Calculations on amorphous Ca70Zr20N10 with r²SCAN (remark: a learned potential made the glass) yield a density of 2.248 g/cm³, a mean coordination of 11.5, a mean bond length of 3.642 Å and a formation energy of -0.142 eV/atom.
With r²SCAN+rVV10, we obtain for amorphous Al37Zr25Si24B14 oxide (remark: a learned potential made the glass) a density of 3.306 g/cm³, a Young's modulus of 93.3 GPa, a mean coordination of the cations of 4.55, a mean bond length of 1.833 Å and a formation energy of -3.14 eV/atom.
Calculations on Fe73Co15B12 glass (at.%) with r²SCAN (remark: a learned potential made the glass) yield a density of 7.653 g/cm³, a mean coordination of 12.5, a mean bond length of 2.511 Å and a formation energy of 0.0549 eV/atom.
Calculations on amorphous Ge49Sb7Se31S13 (at.%) with r²SCAN+rVV10 (remark: a learned potential made the glass) yield a density of 4.628 g/cm³, a Young's modulus of 33.4 GPa, a mean coordination of 3.07, a mean bond length of 2.468 Å and a formation energy of -0.0967 eV/atom.
Calculations on amorphous Si0.66Al0.34O1.01N0.55 with r²SCAN+rVV10 (remark: a learned potential made the glass) yield a density of 2.804 g/cm³, a Young's modulus of 147 GPa, a mean coordination of the cations of 4.11, a mean bond length of 1.732 Å and a formation energy of -2.29 eV/atom.
Calculations on amorphous Ga2O3–GeO2 (53.8 mol% Ga2O3, 46.2 mol% GeO2) with r²SCAN+rVV10 (remark: a learned potential made the glass) yield a density of 4.936 g/cm³, a Young's modulus of 101 GPa, a mean coordination of the cations of 4.63, a mean bond length of 1.872 Å and a formation energy of -1.89 eV/atom.
Calculations on amorphous Si0.68Y0.2Al0.12O0.57N0.85 with r²SCAN+rVV10 (remark: a learned potential made the glass) yield a density of 3.440 g/cm³, a Young's modulus of 160 GPa, a mean coordination of the cations of 4.48, a mean bond length of 1.917 Å and a formation energy of -2.00 eV/atom.
Calculations on Co50Fe36Ta7B7 glass (at.%) with r²SCAN (remark: a learned potential made the glass) yield a density of 9.146 g/cm³, a mean coordination of 12.4, a mean bond length of 2.541 Å and a formation energy of 0.0513 eV/atom.
Calculations on amorphous Ge18As27Te26.9Se28.1 (at.%) with a learned potential yield a density of 4.684 g/cm³, a number density of 31.40 atoms/nm³ and a mean coordination of 2.667.
Calculations on amorphous Si0.91Al0.09O1.37N0.39 with r²SCAN+rVV10 (remark: a learned potential made the glass) yield a density of 2.456 g/cm³, a Young's modulus of 99.9 GPa, a mean coordination of the cations of 3.97, a mean bond length of 1.663 Å and a formation energy of -2.45 eV/atom.
Calculations on amorphous Zn60W20Sn11In9 oxide with r²SCAN+rVV10 (remark: a learned potential made the glass) yield a density of 6.249 g/cm³, a Young's modulus of 86.9 GPa, a mean coordination of the cations of 4.82, a mean bond length of 1.992 Å and a formation energy of -1.83 eV/atom.
With r²SCAN+rVV10, we obtain for amorphous Si0.79Ba0.21O0.49N0.87 (remark: a learned potential made the glass) a density of 3.530 g/cm³, a Young's modulus of 107 GPa, a mean coordination of the cations of 4.74, a mean bond length of 2.119 Å and a formation energy of -1.80 eV/atom.
With r²SCAN+rVV10, we obtain for amorphous Ge50S30Te20 (remark: a learned potential made the glass) a density of 4.502 g/cm³, a Young's modulus of 31.5 GPa, a mean coordination of 2.99, a mean bond length of 2.504 Å and a formation energy of -0.0700 eV/atom.
With r²SCAN+rVV10, we obtain for amorphous La2O3–Nb2O5–Ta2O5–HfO2 (37.6 mol% La2O3, 26.6 mol% Nb2O5, 19.3 mol% Ta2O5, 16.5 mol% HfO2) (remark: a learned potential made the glass) a density of 6.493 g/cm³, a Young's modulus of 86.1 GPa, a mean coordination of the cations of 6.47, a mean bond length of 2.232 Å and a formation energy of -3.38 eV/atom.
Calculations on amorphous La0.95Hf0.05O1.21N0.21 with r²SCAN+rVV10 (remark: a learned potential made the glass) yield a density of 6.214 g/cm³, a Young's modulus of 68.6 GPa, a mean coordination of the cations of 5.83, a mean bond length of 2.433 Å and a formation energy of -3.26 eV/atom.
Calculations on amorphous Si70P30 oxide with r²SCAN+rVV10 (remark: a learned potential made the glass) yield a density of 2.387 g/cm³, a Young's modulus of 65.6 GPa, a mean coordination of the cations of 4.05, a mean bond length of 1.601 Å and a formation energy of -2.72 eV/atom.
With r²SCAN+rVV10, we obtain for amorphous Zr0.95La0.05O1.44N0.36 (remark: a learned potential made the glass) a density of 5.548 g/cm³, a Young's modulus of 136 GPa, a mean coordination of the cations of 6.29, a mean bond length of 2.163 Å and a formation energy of -3.23 eV/atom.
Calculations on amorphous Al2O3–SiO2–MgO (25.4 mol% Al2O3, 42 mol% SiO2, 32.6 mol% MgO) with a learned potential yield a density of 2.658 g/cm³, a number density of 79.24 atoms/nm³ and a mean coordination of the cations of 4.326.
With r²SCAN, we obtain for Co85Zr8Nb7 glass (at.%) (remark: a learned potential made the glass) a density of 8.670 g/cm³, a mean coordination of 12.6, a mean bond length of 2.598 Å and a formation energy of 0.0362 eV/atom.
Calculations on amorphous Sb37Si20Ge13Te30 with r²SCAN+rVV10 (remark: a learned potential made the glass) yield a density of 5.271 g/cm³, a Young's modulus of 32.0 GPa, a mean coordination of 3.09, a mean bond length of 2.678 Å and a formation energy of 0.0985 eV/atom.
Calculations on amorphous Si0.53Al0.19Y0.18Zr0.1O1.1N0.47 with r²SCAN+rVV10 (remark: a learned potential made the glass) yield a density of 3.707 g/cm³, a Young's modulus of 135 GPa, a mean coordination of the cations of 4.76, a mean bond length of 1.937 Å and a formation energy of -2.63 eV/atom.
Calculations on amorphous Si0.84La0.16O0.33N1.06 with r²SCAN+rVV10 (remark: a learned potential made the glass) yield a density of 3.683 g/cm³, a Young's modulus of 163 GPa, a mean coordination of the cations of 4.48, a mean bond length of 1.952 Å and a formation energy of -1.63 eV/atom.
With r²SCAN+rVV10, we obtain for amorphous Sn9Ge5Se86 (at.%) (remark: a learned potential made the glass) a density of 4.341 g/cm³, a Young's modulus of 12.8 GPa, a mean coordination of 2.30, a mean bond length of 2.433 Å and a formation energy of -0.0523 eV/atom.
Calculations on Fe86B14 glass (at.%) with r²SCAN (remark: a learned potential made the glass) yield a density of 7.448 g/cm³, a mean coordination of 12.4, a mean bond length of 2.507 Å and a formation energy of 0.0691 eV/atom.